Calculated properties

transition-state theory on rev-vdW-DF2//r2SCAN+rVV10 predicts that the reaction [C6H5N]H* + Ru(EtCp)2 → [C6H5N]Ru(EtCp)* + EtCpH (Ru(EtCp)2 = bis(ethylcyclopentadienyl)ruthenium) at a full inhibitor layer of aniline (bound by aniline + OH* → C6H6N* + H2O; 2.7 per nm²) on amorphous TiO2 with 4.1 OH per nm² (1.46 nm² cell, gas at 10 Pa) (remark: not checked against measurements; an unconfirmed saddle; one patch of a glass that a learned potential made; the separated products may be too high; with estimated vibrations) has a log₁₀ of the net reaction rate per surface site (s⁻¹) at 150 °C, side reactions ignored of -19.1, a log₁₀ of the net reaction rate per surface site (s⁻¹) at 250 °C, side reactions ignored of -15.7 and a log₁₀ of the net reaction rate per surface site (s⁻¹) at 350 °C, side reactions ignored of -13.5.
PBEsol + Kubo-Greenwood predicts that antisite mixing between the sublattices of CaAl₄ in No. 139 (degree of long-range order η = 0.00, 1 for perfect order, 0 for a random alloy, no lattice vibrations, isotropic average) (remark: not checked against measurements; the lattice partly rebuilt itself on relaxing; a cell changed shape, which a film might not allow) has a residual electrical resistivity of 82.7 micro-ohm cm.
r²SCAN gives an O atom (bonded to 2 In and 1 Ga; 2.72 Å from the defect) at interstitial H (charge -1; as H on metal; nearest metals In at 1.8 Å, In at 1.9 Å, Zn at 3.1 Å, In at 3.3 Å and Ga at 3.3 Å) in non-crystalline In–Ga–Zn oxide with [In]:[Ga]:[Zn] = 4:1:1 (remark: not checked against measurements; a learned potential made the glass; usually not the lowest form at this charge; without the cell's charged background, about 0.2 eV higher per unit of positive charge; with the core hole its sign may differ) an initial-state O 1s core-level shift (CLS) from the mean O binding energy in the defect-free film of -0.04 eV and a ΔEB(O 1s, initial state) with respect to the same site in the defect-free cell of -0.01 eV.
PBE0-D3(BJ)//ωB97X-D3(BJ) gives the gas-phase dissociation FeCp(CO)2 → FeCp(CO) + CO (remark: not checked against measurements) a D_0 of 1.34 eV.
r2SCAN-D4//ωB97X-D3(BJ) gives gaseous ZrI2 (name: zirconium diiodide) (remark: not checked against measurements; probably a little low, as the bonds to iodine come out too short) an EA_v of 1.37 eV.
scalar-relativistic LDA predicts that an isolated pair of neutral Ne and Y atoms (lowest electronic state found, head-on collision, by centre-of-mass energy) (remark: not checked against measurements) has a minimum interatomic separation R_min in a collision at 1000 eV of 0.4634 Å and a minimum interatomic separation R_min in a collision at 3000 eV of 0.3028 Å.
r2SCAN+rVV10//rev-vdW-DF2 gives CH₃OH(ads) → CH₃O(ads) + H(ads) on the Mo(110) surface (remark: not checked against measurements) a reaction energy with each species adsorbed separately of -1.69 eV.
transition-state theory on rev-vdW-DF2//r2SCAN+rVV10 gives the reaction [C8H10N]* + Ru(EtCp)2 → EtCp* + [C8H10N]Ru(EtCp)* (Ru(EtCp)2 = bis(ethylcyclopentadienyl)ruthenium) at a full inhibitor layer of N,N-dimethylaniline (bound by PhNMe2 → C8H10N* + ½ H2; 1.9 per nm²) on bare Ru(0001) (1.57 nm² cell, gas at 10 Pa) (remark: not checked against measurements; a structure isn't fully relaxed; from a constrained structure, not a true saddle; the final products' energy is unknown; with estimated vibrations) a log₁₀ of the net reaction rate per surface site (s⁻¹) at 150 °C, side reactions ignored of -69.5, a log₁₀ of the net reaction rate per surface site (s⁻¹) at 250 °C, side reactions ignored of -56.6 and a log₁₀ of the net reaction rate per surface site (s⁻¹) at 350 °C, side reactions ignored of -47.7.
CCSD(T)//ωB97X-D3(BJ) predicts that the reaction GeH₂I(g) + e⁻ → GeHI⁻(g) + H(g) (remark: not checked against measurements) has a thermodynamic threshold (T = 0 K) of 0.40 eV.
HSE06-D3(BJ)//r2SCAN+rVV10 gives the reaction Ni* + SiCl4(g) → [1 Si in Ni's place, with 2 Cl adsorbed]* + NiCl2(g) at a top Ni atom (originally bonded to 5 O) on NiO (100) surface, no adsorbates (1.38 nm² surface cell) (remark: not checked against measurements) a ΔE_rxn of the conversion of -0.82 eV.
ωB97M-V//ωB97X-D3(BJ) predicts that loss of O⁻ from gaseous W(O)H₂⁻ to give WH₂ (remark: not checked against measurements; a ground state's spin is unsure) has a ΔE of dissociation at 0 K of 7.39 eV.
ωB97M-V/C-PCM//B3LYP-D4 predicts that HF attack on GeH₂(GeH₃)–OH (molecular model of germanium) in water with cleavage of the Ge–O bond (explicit solvation by 3 further H2O, 1 mol dm⁻³ etchant, by an associative mechanism) (remark: this method missed its lab check) has an activation free energy at 25 °C (largest rise from the reactants or any earlier minimum) of 72.8 kJ/mol and a log10 of the Eyring rate constant per bond (s⁻¹) at 25 °C and 1 M etchant of 0.0.